First-principles data

At the LAK on r²SCAN geometries level, an O atom (bonded to 2 In and 1 Ga; 2.70 Å from the defect) at interstitial H (charge -1; as H on metal; nearest metals In at 1.8 Å, In at 2.0 Å, In at 2.4 Å, In at 3.2 Å and In at 3.6 Å) in a-In–Ga–Zn–O with cation ratio In:Ga:Zn = 4:1:1 (remark: such values missed their lab check; a learned potential made the glass; the structure isn't a minimum in HSE06; usually not the lowest form at this charge; includes a lasting rearrangement of the glass) shows an oxygen-17 quadrupolar coupling C_Q of 5.40 MHz.
At the HSE06-D3(BJ)//r²SCAN+rVV10 level, the reaction O-H* + (O)2MoCl3* → (O)3MoCl2* + HCl (later ligand exchange; following O-H* + MoCl5 → O-MoCl4* + HCl and then O-H* + O-MoCl4* → (O)2MoCl3* + HCl; the grafted Mo is bonded to two O and one OH of the surface) on hydroxylated α-Al2O3(0001) surface (15.3 bridging OH nm⁻²) (A = 1.37 nm² per surface cell) (remark: r2SCAN+rVV10 missed its lab check on barriers; a higher saddle may lie on the way) shows an activation energy from an intermediate of 0.68 eV, an E_a,rev (from an intermediate) of 0.52 eV and an overall barrier height, largest energy difference between any state and a later, higher one, counting desorption of 0.96 eV.
According to DFT-r2SCAN, the N-terminated rock-salt TaN(111) / CsCl-type NiAl(110) junction (lower crystal first, 11:8 ratio of surface cells, max. strain 1.8%, 8° between close-packed directions of adjacent crystals) (remark: an idealized interface) has an area-normalized net Bader charge of the bottom TaN slab of -6.6 e/nm² and a net Bader charge per area of the upper NiAl of 6.6 e/nm².
At the HSE06+D3(BJ)//r²SCAN+rVV10 level, Ag_6 on unpassivated Si(100) p(2×2) (buckled-dimer reconstruction) (prior to any reaction with the substrate) (remark: the same calculation in r2SCAN+rVV10 missed its lab check) shows an energy of the heaped or upright form less the flat-lying form of 0.99 eV.